Calculated properties

When Si→Al substitution at the NiSi(010)/Si(001) junction interface (1.69×10¹⁴ atoms/cm²) is calculated with r2SCAN meta-GGA (remark: an idealized interface; this method failed its lab check), the n-type Schottky barrier ΦBn is 0.52 eV and the SBH for holes is 0.26 eV.
When a ZrRh₃ (111) (Pm-3m)/Mg₂V₂O₇ (001) (P-1) Schottky contact is calculated with r2SCAN+rVV10 with HSE06 band edges (remark: this method failed a lab check: a barrier's change between two metals on one substrate), the Schottky barrier to the conduction band is 0.53 eV and the Schottky barrier to the valence band is 3.69 eV.
When ML α-In₂Se₃ (octahedral In down)/Cu (110) is calculated with r2SCAN+rVV10 with HSE06 band edges (remark: this method failed a lab check: a barrier's change between two contacts, against spectra), the Schottky barrier to the conduction band is -0.502 eV and the Schottky barrier to the valence band is 2.039 eV.
We ran r2SCAN with HSE06 band edges on a Sc₃CoC₄/SiGe (110) Schottky contact (remark: this method failed its lab check) and found that its Schottky barrier to the conduction band is 0.49 eV and its Schottky barrier to the valence band is 0.55 eV.
When a Be (10-10) (P6₃/mmc)/HfZrO₄ (101) (P-1) [baddeleyite (-101)] Schottky contact is calculated with r2SCAN+rVV10 with HSE06 band edges (remark: this method failed a lab check: a barrier's change between two metals on one substrate), the Schottky barrier to the conduction band is 0.91 eV and the Schottky barrier to the valence band is 4.46 eV.
We ran r2SCAN+rVV10 with HSE06 band edges on a Ti₃AlC (111) (Pm-3m)/CsS (010) (Immm) Schottky contact (remark: this method failed a lab check: a barrier's change between two metals on one substrate) and found that its Schottky barrier to the conduction band is 2.24 eV and its Schottky barrier to the valence band is 0.46 eV.
We ran r2SCAN+rVV10 with HSE06 band edges on MgF₂ (100) with a Pd (001) overlayer and found that its Schottky barrier to the conduction band is 3.13 eV.
When AgZn on c-BN(001) is calculated with r2SCAN with HSE06 band edges (remark: this method failed its lab check), the Schottky barrier to the conduction band is 2.58 eV and the Schottky barrier to the valence band is 3.20 eV.
When a WGe₂/6H-SiC (0001) Schottky contact is calculated with r2SCAN with HSE06 band edges (remark: this method failed its lab check), the Schottky barrier to the conduction band is 1.29 eV and the Schottky barrier to the valence band is 1.62 eV.
We ran r2SCAN+rVV10 with HSE06 band edges on a TaN (11-20) (P-62m)/PtO₂ (110) (Pnnm) Schottky contact (remark: this method failed a lab check: a barrier's change between two metals on one substrate) and found that its Schottky barrier to the conduction band is 0.86 eV and its Schottky barrier to the valence band is 1.25 eV.
When ML InSe/MoSi₂ (110) is calculated with r2SCAN+rVV10 with HSE06 band edges (remark: this method failed a lab check: a barrier's change between two contacts, against spectra), the Schottky barrier to the conduction band is 0.232 eV and the Schottky barrier to the valence band is 2.18 eV.
We ran r2SCAN+rVV10 with HSE06 band edges on a Ti₂AlC (0001) (P6₃/mmc)/RbCl (110) (Fm-3m) Schottky contact (remark: this method failed a lab check: a barrier's change between two metals on one substrate) and found that its Schottky barrier to the conduction band is 0.57 eV and its Schottky barrier to the valence band is 5.72 eV.
When ML GaTe/NbS₂ is calculated with r2SCAN+rVV10 with HSE06 band edges (remark: this method failed a lab check: a barrier's change between two contacts, against spectra), the Schottky barrier to the conduction band is 1.76 eV and the Schottky barrier to the valence band is 0.362 eV.
When a CoSi₂/AlSb (110) Schottky contact is calculated with r2SCAN with HSE06 band edges (remark: this method failed a lab check: a barrier's change between two contacts on one III–V crystal; this method failed a lab check: a barrier's change between two nitrides or other such compounds on Si or Ge), the Schottky barrier to the conduction band is 0.99 eV and the Schottky barrier to the valence band is 0.58 eV.
When Nb(110) on HfO2(101) (tetragonal zirconia structure) is calculated with r2SCAN+rVV10 with HSE06 band edges, the Schottky barrier to the conduction band is 1.88 eV.
We ran r2SCAN with HSE06 band edges on a VIr₃/H-terminated diamond (110) Schottky contact (remark: this method failed its lab check) and found that its Schottky barrier to the conduction band is 4.84 eV and its Schottky barrier to the valence band is 0.46 eV.
When a Hf₃Ge₂/CdSe (000-1) Schottky contact is calculated with r2SCAN with HSE06 band edges (remark: this method failed its lab check), the Schottky barrier to the conduction band is 0.18 eV and the Schottky barrier to the valence band is 1.24 eV.
When a ZrIr₂/InAs (001) Schottky contact is calculated with r2SCAN with HSE06 band edges (remark: this method failed its lab check), the Schottky barrier to the conduction band is -0.53 eV and the Schottky barrier to the valence band is 0.78 eV.
When a SrMg (100) (Pm-3m)/KLaO₂ (10-14) (R-3m) Schottky contact is calculated with r2SCAN+rVV10 with HSE06 band edges (remark: this method failed a lab check: a barrier's change between two metals on one substrate), the Schottky barrier to the conduction band is 1.40 eV and the Schottky barrier to the valence band is 3.73 eV.
We ran r2SCAN with HSE06 band edges on an YB₂/ZnSe (110) Schottky contact (remark: this method failed its lab check) and found that its Schottky barrier to the conduction band is 0.61 eV and its Schottky barrier to the valence band is 1.68 eV.
When Au(001) on Li-ended LiAlO2(101) (γ-LiAlO2 structure) is calculated with r2SCAN+rVV10 with HSE06 band edges, the Schottky barrier to the conduction band is 3.55 eV.
When a HfRh₃/4H-SiC (0001) Schottky contact is calculated with r2SCAN with HSE06 band edges (remark: this method failed its lab check), the Schottky barrier to the conduction band is 1.41 eV and the Schottky barrier to the valence band is 1.73 eV.
We ran r2SCAN with HSE06 band edges on a Lu₃Si₅/Si (111) Schottky contact, with segregated Mg (remark: this method failed its lab check) and found that its Schottky barrier to the conduction band is 0.28 eV and its Schottky barrier to the valence band is 0.84 eV.
When the a-Ga₀.₉Si₀.₁O₁.₅₅/GaN interface is calculated with r2SCAN with hybrid band edges (remark: a learned potential made the glass; this method failed a lab check: barrier for electrons), the conduction-band offset ΔEc (insulator minus the semiconductor) is 0.651 eV.
When a Hf₂Cu/F-terminated diamond (001) Schottky contact is calculated with r2SCAN with HSE06 band edges (remark: this method failed its lab check), the Schottky barrier to the conduction band is 0.68 eV and the Schottky barrier to the valence band is 4.62 eV.
We ran r2SCAN with HSE06 band edges on V3Pt on CdSe(0001) (remark: this method failed its lab check) and found that its Schottky barrier to the conduction band is -0.27 eV and its Schottky barrier to the valence band is 1.69 eV.
We ran r2SCAN with HSE06 band edges on a Zr₂Rh/Si (001) Schottky contact (remark: this method failed its lab check) and found that its Schottky barrier to the conduction band is 0.33 eV and its Schottky barrier to the valence band is 0.79 eV.
We ran r2SCAN with HSE06 band edges on a CoSi₂/Si (110) Schottky contact and found that its Schottky barrier to the conduction band is 0.55 eV and its Schottky barrier to the valence band is 0.57 eV. In the lab, CoSi2 on Si shows a Schottky barrier for electrons of 0.65 eV (film, (111) face, n-type, epitaxial single-crystal CoSi2, I-V) and a Schottky barrier for holes of 0.44 eV (p-type Si, infrared detector diode).
When a TiSi₂/AlN (10-10) Schottky contact is calculated with r2SCAN with HSE06 band edges (remark: this method failed its lab check), the Schottky barrier to the conduction band is 2.46 eV and the Schottky barrier to the valence band is 3.15 eV.
When a Cu₃Al (100) (Pmmn)/TiS₂ (0001) (P-3m1) Schottky contact is calculated with r2SCAN+rVV10 with HSE06 band edges (remark: this method failed a lab check: a barrier's change between two metals on one substrate), the Schottky barrier to the conduction band is 0.22 eV and the Schottky barrier to the valence band is 0.39 eV.
We ran r2SCAN+rVV10 with HSE06 band edges on an IrO₂ (110) (P4₂/mnm)/In₂Si₂O₇ (010) (C2/m) Schottky contact (remark: this method failed a lab check: a barrier's change between two metals on one substrate) and found that its Schottky barrier to the conduction band is 2.55 eV and its Schottky barrier to the valence band is 2.23 eV.
When the a-Si₀.₆Sc₀.₄O₁.₈/GaN interface is calculated with r2SCAN with hybrid band edges (remark: a learned potential made the glass; this method failed a lab check: barrier for electrons), the conduction-band offset ΔEc (insulator minus the semiconductor) is 3.223 eV.